Computed values

When oxygen vacancy in low-density amorphous InGaZnO₄ (5.53 g/cm³) (168-atom sample no. 4) is calculated with HSE06 (remark: a learned potential made the glass; not checked against measurements; the RPA puts such levels lower in energy; corrected for the glass's own relaxation), the (+2/0) charge transition level below the conduction band minimum, between the most stable site of each charge state is 0.21 eV.
We ran r2SCAN on O vacancy in amorphous Ga–Zn–O with a cation ratio Ga:Zn of 1:5 (150-atom sample no. 4) (remark: a learned potential made the glass; not checked against measurements; the RPA puts such levels lower in energy) and found that its (+2/0) charge transition level below the conduction band minimum, between the most stable site of each charge state is -0.10 eV.